When the (10-11) facet of trigonal Tl2RbI3 (space group P-3m1) (another termination) is calculated with r2SCAN, the surface energy per unit area is 0.22 J m⁻².
We ran r2SCAN+rVV10 on the (210) facet of rutile SnO2 and found that its surface energy per unit area is 1.84 J m⁻².
When the (102) facet of chalcopyrite InLiSe2 is calculated with r2SCAN, the surface energy per unit area is 0.49 J m⁻².
We ran r2SCAN+rVV10 on the (001) facet of tetragonal MoZrN (space group P4/nmm) and found that its surface energy per unit area is 1.79 J m⁻².
We ran r2SCAN+rVV10 on the (10-10) facet of hexagonal AcCl3 (space group P6_3/m) and found that its surface energy per unit area is 0.30 J m⁻².
When the (211) facet of cubic AgCu4Tb (space group F-43m) is calculated with r2SCAN, the surface energy per unit area is 1.56 J m⁻².
We ran r2SCAN on the (101) facet of monoclinic ZnCuLiSiS4 (space group Pc) and found that its surface energy per unit area is 0.54 J m⁻².
We ran r2SCAN on the (01-12) facet of rhombohedral Al3BeZr2 (space group R-3m) and found that its surface energy per unit area is 2.02 J m⁻².
We ran r2SCAN on the (103) facet of tetragonal Pd4Fe4B (space group I4/mmm) (remark: perhaps lowered by a distortion) and found that its surface energy per unit area is 1.67 J m⁻².
We ran r2SCAN on the (110) facet of cubic Ni16Mo6Si7 (space group Fm-3m) (non-spin-polarized) and found that its surface energy per unit area is 2.39 J m⁻².
We ran r2SCAN on the (20-29) facet of hexagonal Nb9B2N8 (space group P-6m2) and found that its surface energy per unit area is 2.81 J m⁻².
When the (321) surface of Zn5In4Ga4S17 (space group I-4) is calculated with r2SCAN+rVV10, the surface energy per unit area is 0.72 J m⁻².
We ran r2SCAN on the (001) facet of tetragonal Be2Zn2MgTe5 (space group I-4m2) and found that its surface energy per unit area is 0.46 J m⁻².
We ran r2SCAN on the (11-20) surface of ScFeOs2Al2 (space group P-3m1) and found that its surface energy per unit area is 2.12 J m⁻².
When the (001) facet of tetragonal Rh2Mg2Lu (space group I4/mmm) is calculated with r2SCAN, the surface energy per unit area is 0.61 J m⁻².
When the (041) facet of orthorhombic Al4ZnP2Se4 (space group C222) is calculated with r2SCAN, the surface energy per unit area is 0.64 J m⁻².
When the (11-21) facet of trigonal Th2Zn6Lu2O6S7 (space group P3m1) is calculated with r2SCAN, the surface energy per unit area is 0.76 J m⁻².
When the (001) facet of tetragonal Cr5B3 (space group I4/mcm) (non-spin-polarized) is calculated with r2SCAN, the surface energy per unit area is 3.61 J m⁻².
We ran r2SCAN on the (10-1) facet of monoclinic La2NSeF (space group P2_1/m) and found that its surface energy per unit area is 0.68 J m⁻².
When the (110) facet of cubic Ag3GeO4 (space group P-43n) is calculated with r2SCAN, the surface energy per unit area is 0.61 J m⁻².
When the (001) facet of triclinic Ga15V47TiBC16 (space group P1) is calculated with r2SCAN, the surface energy per unit area is 2.37 J m⁻².
When the (111) facet of cubic InPdMg (space group F-43m) is calculated with r2SCAN, the surface energy per unit area is 0.83 J m⁻².
We ran r2SCAN on the (010) facet of orthorhombic Al2Cu3Ba (space group Cmmm) and found that its surface energy per unit area is 0.70 J m⁻².
We ran r2SCAN on the (102) facet of tetragonal Cu2NaSi2 (space group I4/mmm) and found that its surface energy per unit area is 0.82 J m⁻².
When the (11-26) facet of rhombohedral Fe5Ti3Ge2 (space group R-3m) (non-spin-polarized) is calculated with r2SCAN (remark: may be polar), the surface energy per unit area is 3.14 J m⁻².
When the (110) surface of ZrW2O8 (space group P213) is calculated with r2SCAN, the surface energy per unit area is 0.66 J m⁻².
We ran r2SCAN on the (110) surface of Ba2Ti2Si3O12 (space group P213) (remark: perhaps lowered by a distortion) and found that its surface energy per unit area is 1.08 J m⁻².
We ran r2SCAN on the (114) surface of Ca8As2S5 (space group I4/mmm) and found that its surface energy per unit area is 0.73 J m⁻².
We ran r2SCAN on the (201) facet of monoclinic Sr15BeO32 (space group Cm) and found that its surface energy per unit area is 0.68 J m⁻².
We ran r2SCAN on the (107) surface of Hf9Pd4Au (space group P4/mmm) and found that its surface energy per unit area is 1.72 J m⁻².
When the (10-11) facet of hexagonal Al9Co2La (space group P6/mmm) (non-spin-polarized) is calculated with PBEsol, the surface energy per unit area is 1.43 J m⁻².
When the (11-22) surface of Cd2Zn (space group P-3m1) is calculated with r2SCAN+rVV10, the surface energy per unit area is 0.64 J m⁻².